We ran DFT (PBEsol) on gallium(III) nitride (GaN) in P3m1 (carriers: holes, per-atom: 0.05) and found that its superconducting transition temperature at a doping of 0.05 holes per atom is 4.1 K, its anisotropic T_c at a doping of 0.05 holes per atom is 9.4 K, its EPC constant λ for p-type doping of 0.05 holes/atom is 0.55 and its Allen–Dynes logarithmic average frequency (0.05 holes/atom) is 23.9 meV. When Rb7Th2Se8 in P-1 is calculated with the Bethe-Salpeter equation (on r²SCAN's bands), the E_b^BSE (lowest singlet exciton) is 1.294 eV, the splitting between the lowest singlet and the first non-dark singlet is 763 meV and the singlet–triplet exchange splitting of the lowest exciton is 561.3 meV. We ran r2SCAN meta-GGA on gallium antimonate (GaSbO4) in I4_1md and found that its orientationally averaged coefficient of linear thermal expansion α_L at 300 K from fully quasiharmonic r²SCAN calculations is 5.0 ppm/K, its r²SCAN fraction of the positive part of CTE(300 K) compensated by modes with γ_i < 0 is 1 % and its κ_lat/α_linear (r2SCAN, 300 K) is 5.14 MW/m. We ran r²SCAN+U on Th2S3-type titanium sesquioxide and found that its maximum magnetic moment on an individual atom is 0.52 μB and its μ_0M is 0.00 T. We ran r²SCAN+rVV10 on a (211)-oriented HgPtSe surface in F-43m (remark: perhaps lowered by a distortion) and found that its surface energy is 0.3 J/m^2. We ran HSE06 with independent particles on CrTiNbO6 in P312 (wavelength: 193) and found that its linear absorption coefficient at a wavelength of 193 nm from HSE06 hybrid-functional bands is 94.70 per μm, its electronic dielectric constant ε_∞ (HSE06, IPA) is 5.61 and its Abbe value based on the HSE06 electronic structure is 15.2. We ran r2SCAN meta-GGA on the (010) surface of Nb5Ni2B5 in Cmcm (no spin) and found that its surface energy is 3.3 J/m^2. We ran HSE06 hybrid DFT on Sr3LuBi3 in R3c and found that its calculated electronic band gap is 0.9 eV. When HfNb2Cu in C2/m (nonmagnetic calculation) is calculated with r2SCAN meta-GGA, the atomic volume is 17 Å³/atom. When Ba12PdAu6 in R-3 is calculated with r2SCAN meta-GGA, the bulk elastic modulus is 20 GPa. When BaSbO3 in R-3 is calculated with r2SCAN meta-GGA, the r2SCAN electronic dielectric constant is 6.02. When ScZr in P-6m2 is calculated with r2SCAN meta-GGA, the atomic volume is 24 Å³/atom.